Computed values

wz-AlN with a cation-site Gd concentration of 16.7%, stress-free, one quasi-random Al40Gd8N48 cell by r2SCAN => √(C_33^D/ρ) 8.49 km s⁻¹
wurtzite Al0.75Sc0.25N with P on 2.08% of the anion sites, stress-free, one quasi-random Al36Sc12PN47 cell by r2SCAN => √(C_33^D/ρ) 9.37 km s⁻¹
wurtzite Al0.83Sc0.17N with Gd on 2.08% of the cation sites, stress-free, one quasi-random Al39Sc8GdN48 cell by HSE06 => √(C_33^D/ρ) 9.53 km s⁻¹
wz-GaN with a cation-site B concentration of 4.17%, (0001) film at +3% biaxial strain, one quasi-random Ga46B2N48 cell by r²SCAN+rVV10 (remark: not checked against measurements) => √(C_33^D/ρ) 7.92 km s⁻¹
wz-GaN with a cation-site Gd concentration of 16.7%, (0001) film at +2% biaxial strain, one quasi-random Ga40Gd8N48 cell by PBEsol (remark: not checked against measurements) => √(C_33^D/ρ) 6.43 km s⁻¹
AlN in the B4 (wurtzite) structure, (0001) film at -1% biaxial strain by r2SCAN (remark: not checked against measurements) => √(C_33^D/ρ) 11.44 km s⁻¹
wz-Ga0.75Sc0.25N with a cation-site Al concentration of 16.7%, stress-free, one quasi-random Ga28Sc12Al8N48 cell by PBEsol (remark: not checked against measurements) => √(C_33^D/ρ) 7.45 km s⁻¹
Sc-doped wurtzite GaN with Sc on 41.7% of cation sites, filling adjacent (0001) planes one after another, stress-free, Ga28Sc20N48 cell by HSE06 (remark: not checked against measurements) => √(C_33^D/ρ) 7.58 km s⁻¹
wz-AlN:Zn,Ti with 16.7% Zn and 16.7% Ti as percentages of all cation sites, (0001) film at +3% biaxial strain, one quasi-random Al32Zn8Ti8N48 cell by PBEsol (remark: not checked against measurements) => √(C_33^D/ρ) 8.01 km s⁻¹
wz-ZnO with a cation-site Ca concentration of 25%, (0001) film at +1% biaxial strain, one quasi-random Zn36Ca12O48 cell by r2SCAN (remark: not checked against measurements) => √(C_33^D/ρ) 5.88 km s⁻¹
wurtzite Al0.75Sc0.25N:Mg (12.5% of cation sites) with compensating N vacancies (4.17% of N sites), stress-free, one quasi-random Al30Sc12Mg6N46 cell by PBEsol => √(C_33^D/ρ) 8.24 km s⁻¹
wz-AlN:Be,Si with 25% Be and 25% Si as percentages of all cation sites, stress-free, one quasi-random Al24Be12Si12N48 cell by PBEsol => √(C_33^D/ρ) 11.15 km s⁻¹
wz-Zn0.67Mg0.33O with a cation-site Ca concentration of 8.33%, stress-free, one quasi-random Zn28Mg16Ca4O48 cell by r2SCAN (remark: not checked against measurements) => √(C_33^D/ρ) 6.64 km s⁻¹
wz-GaN:Ca,Hf with 12.5% Ca and 12.5% Hf as percentages of all cation sites, stress-free, one quasi-random Ga36Ca6Hf6N48 cell by r²SCAN+rVV10 (remark: not checked against measurements) => √(C_33^D/ρ) 6.54 km s⁻¹
wz-ZnO:Na,Al with 4.17% Na and 4.17% Al as percentages of all cation sites, stress-free, one quasi-random Zn44Na2Al2O48 cell by r2SCAN (remark: not checked against measurements) => √(C_33^D/ρ) 6.47 km s⁻¹
wz-AlN:Ga,La with 4.17% Ga and 4.17% La as percentages of all cation sites, stress-free, one quasi-random Al44Ga2La2N48 cell by PBEsol => √(C_33^D/ρ) 9.95 km s⁻¹
wurtzite-type Al0.67Sc0.33N doped with magnesium on 8.33% of the cation sites and oxygen on 8.33% of the anion sites, stress-free, one quasi-random Al28Sc16Mg4N44O4 cell by r²SCAN+rVV10 => √(C_33^D/ρ) 8.57 km s⁻¹
wurtzite AlN with Be on 8.33% of the cation sites and Si on 8.33% of the cation sites, stress-free, one quasi-random Al40Be4Si4N48 cell by PBEsol => √(C_33^D/ρ) 10.74 km s⁻¹
wz-GaN:Ca,Sn with 8.33% Ca and 8.33% Sn as percentages of all cation sites, stress-free, one quasi-random Ga40Ca4Sn4N48 cell by r2SCAN (remark: not checked against measurements) => √(C_33^D/ρ) 7.43 km s⁻¹
wurtzite GaN with Zn on 4.17% of the cation sites and Ge on 4.17% of the cation sites, stress-free, one quasi-random Ga44Zn2Ge2N48 cell by r²SCAN+rVV10 (remark: not checked against measurements) => √(C_33^D/ρ) 8.13 km s⁻¹
wz-AlN:Li,P with 4.17% Li and 4.17% P as percentages of all cation sites, stress-free, one quasi-random Al44Li2P2N48 cell by r²SCAN+rVV10 => √(C_33^D/ρ) 10.96 km s⁻¹
wz-AlN with a cation-site Er concentration of 41.7%, stress-free, one quasi-random Al28Er20N48 cell by LDA => √(C_33^D/ρ) 6.04 km s⁻¹
wurtzite GaN with Sc on 16.7% of the cation sites, (0001) film at +3% biaxial strain, one quasi-random Ga40Sc8N48 cell by PBEsol (remark: not checked against measurements) => √(C_33^D/ρ) 6.99 km s⁻¹
wz-AlN:Zn,Si with 16.7% Zn and 16.7% Si as percentages of all cation sites, (0001) film at -2% biaxial strain, one quasi-random Al32Zn8Si8N48 cell by LDA (remark: not checked against measurements) => √(C_33^D/ρ) 10.61 km s⁻¹
Mg-doped wurtzite ZnO with Mg on 50% of cation sites, confined to alternate (0001) planes, stress-free, Zn24Mg24O48 cell by r2SCAN (remark: not checked against measurements) => √(C_33^D/ρ) 7.07 km s⁻¹
wurtzite Ga0.75Sc0.25N doped with O (12.5% of anion sites), charge-compensated by cation vacancies (4.17% of cation sites), stress-free, one quasi-random Ga34Sc12N42O6 cell by LDA (remark: not checked against measurements) => √(C_33^D/ρ) 7.01 km s⁻¹
wz-ZnO with a cation-site Mg concentration of 41.7%, stress-free, one quasi-random Zn28Mg20O48 cell by HSE06 (remark: not checked against measurements) => √(C_33^D/ρ) 6.97 km s⁻¹
wz-AlN:Zn,Ti with 8.33% Zn and 8.33% Ti as percentages of all cation sites, (0001) film at -1% biaxial strain, one quasi-random Al40Zn4Ti4N48 cell by r2SCAN (remark: not checked against measurements) => √(C_33^D/ρ) 10.25 km s⁻¹
Mg/Zr co-substituted wurtzite-type AlN with cation fractions x_Mg = 25% and x_Zr = 25% and the dopants segregated into completely filled [0001] columns, stress-free, Al24Mg12Zr12N48 cell by r2SCAN => √(C_33^D/ρ) 8.14 km s⁻¹
wz-Ga0.75Sc0.25N with a cation-site La concentration of 12.5%, stress-free, one quasi-random Ga30Sc12La6N48 cell by PBEsol (remark: not checked against measurements) => √(C_33^D/ρ) 6.31 km s⁻¹
wz-Al0.75Sc0.25N with a cation-site B concentration of 2.08%, stress-free, one quasi-random Al35Sc12BN48 cell by HSE06 => √(C_33^D/ρ) 9.35 km s⁻¹
wz-AlN:Mg,Ta with 25% Mg and 12.5% Ta as percentages of all cation sites, (0001) film at 0% biaxial strain, one quasi-random Al30Mg12Ta6N48 cell by LDA (remark: not checked against measurements) => √(C_33^D/ρ) 7.73 km s⁻¹